ZrSiO4 in I41/amd, tetragonal, (N_O–P_Si) defect complex, charge -2, atom: Zr with 7 O at 2.05 to 2.44 Å and 1 N at 2.16 Å, 2.2 Å from the defect by PBEsol ΔSCF on r2SCAN geometries (remark: such values missed their lab check, which had only other elements) -> Zr 3d core-level binding energy shift from the defect-free crystal -1.37 eV